Simulation summary

an adatom of Cl on free-standing monolayer InSe was studied in rev-vdW-DF2, where its most stable charge with Fermi level in mid gap equals 1 e.
Mn at the coincidence interface of Cu(111) with β-Si3N4(0001) (one solute atom per 0.50 nm², matched at 9:1 surface cells, rotated by 0°, Si3N4 strained by -0.3% and -0.3%) was studied in r2SCAN (remark: not checked against measurements; an idealized interface, with no sites tried inside the Si3N4; the conductor would break within itself first; the fracture surfaces are metastable; includes a transfer of charge that parted faces wouldn't have), where its free-surface segregation energy from a substitutional site in bulk Cu (negative if bound) (solute on the Si3N4 fracture surface) equals -1.17 eV.
Within a collision-limit estimate on PBE0-D3(BJ), the gas-phase reaction MoCl2(NH2)3 → MoCl2(NH2)2 + NH2 (remark: not checked against measurements) is found to have a log10 of an upper bound on the high-pressure rate constant in s⁻¹ (200 °C) of -9.0, a log10 of an upper bound on the high-pressure rate constant in s⁻¹ (300 °C) of -4.0 and a log10 of an upper bound on the high-pressure rate constant in s⁻¹ (400 °C) of -0.6.
Within ωB97M-V//ωB97X-D3(BJ), the gas-phase dissociation InF3(OMe2)⁻ (in loosely held pieces) → InF2(OMe2) + F⁻ (remark: not checked against measurements) is found to have a dissociation energy at 0 K of 2.96 eV.